Calculated properties

Q: What does r2SCAN+rVV10 give for Ga₂BiP (space group I4̄2d)?
A: The average net Bader charge per Ga atom is 0.60 e, the average net Bader charge per Bi atom is -0.32 e and the average net Bader charge per P atom is -0.87 e.

Task: estimate the r2SCAN result for CoIr₇ (space group Fm3̄m).
Answer: ħω_p (intraband, unscreened) 8.38 eV, localized surface plasmon resonance quality factor −ε1/ε2 at 633 nm 0.59, percentage of solar radiation absorbed by an opaque slab 22 %, daylight transmittance of a 10 nm film 10 % and interband ε2 averaged over 800–2500 nm 66

Task: estimate the r2SCAN result for Na₃PdRh₃S₈ (space group R3̄m).
Answer: formation energy per atom -0.81 eV/atom

Q: What does r2SCAN+U give for Cd2MnSbO6 (space group C2/m)?
A: The principal EFG component Vzz at the Sb site is -11.9 ×10²¹ V/m², the asymmetry parameter η of the Sb EFG tensor is 0.05, the unsigned quadrupole coupling constant (QCC) of Sb is 157 MHz and the highest Sb NQR frequency is 47.0 MHz.

Q: What does r2SCAN give for BaIrIn₂ (space group Cmcm)?
A: The compression modulus is 52 GPa.

Q: What does r2SCAN give for Sr₂AgSi₃ (space group Fmmm)?
A: The interband ε2 averaged over 800–2500 nm is 13.

Q: What does r2SCAN give for CrCo2ZnC (space group P4/mmm)?
A: The reflectance at 450 nm is 49 %, the reflectance at 550 nm is 51 %, the reflectance at 633 nm is 54 % and the reflectance at 650 nm is 54 %.

Q: What does r2SCAN give for Sr₂RuPdN (space group P4/mmm)?
A: The worst-axis ρ0λ is 19.7 ×10⁻¹⁶ Ω m².